HSE06 run on barium strontium beryllium arsenide (BaSrBe4As4) (P4/mmm, no. 123) finished: calculated bandgap energy = 0.73 eV
HSE06 run on Ag2HgSI2 (Cmc21) finished: calculated bandgap energy = 2.42 eV